Crystal & System & Functional & Result \\
\hline
La-substituted Pbca Hf$_{0.25}$Zr$_{0.75}$O$_2$ (antipolar orthorhombic), La/(all cations) = 12.5%, compensating O vacancy site fraction = 3.12% & stress-free, one quasi-random Zr21Hf7La4O62 cell & r2SCAN+rVV10 & Bader charge of La (average) 2.15 e; Bader charge of Zr (average) 2.67 e; Bader charge of Hf (average) 2.72 e; Bader charge of O (average) -1.35 e \\
polar orthorhombic (Pca21) HfO2 with La on 6.25% of the cation sites and compensating vacancies on 1.56% of the O sites & clamped to the polar phase's (111) plane at 0% biaxial strain, in its own lowest orientation, one quasi-random Hf30La2O63 cell & r2SCAN+rVV10 & Bader charge of La (average) 2.14 e; Bader charge of Hf (average) 2.73 e; Bader charge of O (average) -1.37 e \\